With PBE+D3(BJ), we obtain for a sheet of AlVSe2Te2 (Pm) (1 layer) a nearest-neighbor distance averaged over all atoms of 2.556 Å, a vertical height h between the lowest and highest atoms of 3.368 Å, a cell length a of 3.326 Å and a lattice parameter b of 6.558 Å.

Calculations on CoGa3(100) (P42/mnm) (9.4 Å film) with PBE yield a nearest-neighbor distance averaged over all atoms of 2.382 Å, a vertical distance between the film's topmost and bottommost nuclei of 8.188 Å and a minimum atomic pair distance r_min of 2.317 Å.

With PBEsol, we obtain for FeCo2Ni(110) (P4/mmm) (5.2 Å film) a nearest-neighbor distance averaged over all atoms of 2.411 Å, a vertical distance between the film's topmost and bottommost nuclei of 3.616 Å and a minimum atomic pair distance r_min of 2.395 Å.

Calculations on the (11-20) surface of TaNbC2 (P-6m2) (6.2 Å film) with PBE yield a nearest-neighbor distance averaged over all atoms of 2.104 Å, a vertical distance between the film's topmost and bottommost nuclei of 4.513 Å and a minimum atomic pair distance r_min of 2.032 Å.

With PBEsol, we obtain for Heusler LaCu2In(110) (9.6 Å film) a nearest-neighbor distance averaged over all atoms of 2.772 Å, a vertical distance between the film's topmost and bottommost nuclei of 8.021 Å and a minimum atomic pair distance r_min of 2.719 Å.

Calculations on the (10-10) surface of Ni3Sn (P63/mmc) (9.1 Å film) with PBEsol yield a nearest-neighbor distance averaged over all atoms of 2.477 Å, a vertical distance between the film's topmost and bottommost nuclei of 7.620 Å and a minimum atomic pair distance r_min of 2.382 Å.

With rev-vdW-DF2, we obtain for a two-dimensional structure of boron phosphide (BP) (P63/mmc) (2 layers) a nearest-neighbor distance averaged over all atoms of 1.853 Å, a vertical height h between the lowest and highest atoms of 3.582 Å and a mean layer spacing of 3.579 Å.

Calculations on a two-dimensional structure of lead(II) oxide (PbO) (Pmn21) (1 layer) with PBE+D3(BJ) yield a nearest-neighbor distance averaged over all atoms of 2.242 Å, a vertical height h between the lowest and highest atoms of 2.767 Å, a cell length a of 3.538 Å and a lattice parameter b of 3.614 Å.

Calculations on Ti2CoCuSb2(11-20) (R3m) (4.2 Å film) with PBEsol yield a nearest-neighbor distance averaged over all atoms of 2.404 Å, a vertical distance between the film's topmost and bottommost nuclei of 2.710 Å and a minimum atomic pair distance r_min of 2.176 Å.

With PBEsol, we obtain for ordered Hf0.5Ti0.5B(100) (Pmn21) (4.7 Å film) a nearest-neighbor distance averaged over all atoms of 2.058 Å, a vertical distance between the film's topmost and bottommost nuclei of 3.328 Å and a minimum atomic pair distance r_min of 1.747 Å.

With LDA, we obtain for the (11-20) surface of MgZnO2 (R3m) (8.0 Å film) a nearest-neighbor distance averaged over all atoms of 1.900 Å, a vertical distance between the film's topmost and bottommost nuclei of 6.397 Å and a minimum atomic pair distance r_min of 1.832 Å.

With PBE, we obtain for Co2FeSi(110) (Fm-3m) (4.0 Å film) a nearest-neighbor distance averaged over all atoms of 2.375 Å, a vertical distance between the film's topmost and bottommost nuclei of 2.185 Å and a minimum atomic pair distance r_min of 2.372 Å.

Calculations on ordered Sr0.5Ca0.5F2(11-20) (R-3m) (7.9 Å film) with PBEsol yield a nearest-neighbor distance averaged over all atoms of 2.313 Å, a vertical distance between the film's topmost and bottommost nuclei of 6.026 Å and a minimum atomic pair distance r_min of 2.236 Å.

Calculations on trigonal tellurium with PBEsol (remark: doubtful) yield a nearest-neighbor distance averaged over all atoms of 2.903 Å and a minimum atomic pair distance r_min of 2.903 Å.

With PBE, we obtain for a film with its surfaces parallel to the (001) planes of tungsten (W) (about 14 Å thick, with Ti for the outermost W) a nearest-neighbor distance averaged over all atoms of 2.730 Å, a vertical height h between the lowest and highest atoms of 12.56 Å and a shortest interatomic distance between a substituted site and the remainder of the film of 2.708 Å.

Calculations on a two-dimensional structure of ordered W0.25Mo0.75S2 (Cm) (1 layer) with r2SCAN+D3(BJ) yield a nearest-neighbor distance averaged over all atoms of 2.401 Å, a vertical height h between the lowest and highest atoms of 3.115 Å and a cell length a of 6.345 Å.

With PBEsol, we obtain for the (101) surface of BaMn2P2 (I4/mmm) (7.2 Å film) a nearest-neighbor distance averaged over all atoms of 2.415 Å, a vertical distance between the film's topmost and bottommost nuclei of 6.037 Å and a minimum atomic pair distance r_min of 2.216 Å.

Calculations on PdAg2ZnAl4(010) (Amm2) (5.9 Å film) with PBEsol yield a nearest-neighbor distance averaged over all atoms of 2.527 Å, a vertical distance between the film's topmost and bottommost nuclei of 5.158 Å and a minimum atomic pair distance r_min of 2.463 Å.

Calculations on rock-salt silver chloride(001) (Fm-3m) (11.2 Å film) with PBE yield a nearest-neighbor distance averaged over all atoms of 2.774 Å, a vertical distance between the film's topmost and bottommost nuclei of 8.563 Å and a minimum atomic pair distance r_min of 2.747 Å.

With PBEsol, we obtain for a (010) film of Fe2Co (about 8 Å thick ({110} on the underlying cubic axes), with Ru for the outermost Fe) a nearest-neighbor distance averaged over all atoms of 2.404 Å, a vertical height h between the lowest and highest atoms of 7.163 Å and a shortest interatomic distance between a substituted site and the remainder of the film of 2.426 Å.

Calculations on PVO4(100) (I-4) (5.2 Å film) with PBE yield a nearest-neighbor distance averaged over all atoms of 1.612 Å, a vertical distance between the film's topmost and bottommost nuclei of 2.807 Å and a minimum atomic pair distance r_min of 1.549 Å.

Calculations on Au4O3S3(100) (C2) (17.1 Å film) with LDA yield a nearest-neighbor distance averaged over all atoms of 2.089 Å, a vertical distance between the film's topmost and bottommost nuclei of 17.02 Å and a minimum atomic pair distance r_min of 1.921 Å.

With r²SCAN, we obtain for dhcp aluminum(0001) (P63/mmc) (11.8 Å film) a nearest-neighbor distance averaged over all atoms of 2.808 Å, a vertical distance between the film's topmost and bottommost nuclei of 9.399 Å and a minimum atomic pair distance r_min of 2.808 Å.

With PBE, we obtain for Sr2TiSnO6(100) (I4/m) (8.5 Å film) a nearest-neighbor distance averaged over all atoms of 2.055 Å, a vertical distance between the film's topmost and bottommost nuclei of 7.899 Å and a minimum atomic pair distance r_min of 1.767 Å.